First-principles data

CaY4Se7 (Cm)
functional: GW (G0W0@PBEsol)
theoretical min. direct gap: 2.119 eV

Hf4Al2CF (P-3m1)
functional: PET-MAD-S 1.6 (machine-learned potential)
remark: without LO-TO splitting
ω_max(Γ): 629 cm-1